DFT results

- LaSn2Sb [P4/mmm]: r²SCAN+rVV10 (remark: metallic, and in good metals electrons carry most of the heat) bulk over shear modulus 2.65, longitudinal sound speed 3.49 km/s, transverse sound speed 1.75 km/s, mean sound speed 1.96 km/s, Debye temperature 194 K, minimum lattice thermal conductivity 0.43 W/(m K)